Calculated properties

formula	symmetry	case	functional	remark	result
ScB12 (scandium dodecaboride)	Fm-3m	(110) slab	DFT (PBEsol)	-	γ_surf 2.74 J m⁻²
C4 K1 La1 N8 Si1	P2_12_12	-	DFT (r2SCAN)	-	elastic shear modulus 19 GPa; modulus of elasticity 50 GPa
YMg2O3	Immm	-	DFT (r2SCAN)	-	bulk modulus B0 143 GPa
O32 Pb1 Pt7 S8(101) surface	P-1	-	DFT (r2SCAN)	perhaps lowered by a distortion	γ_surf 0.58 J m⁻²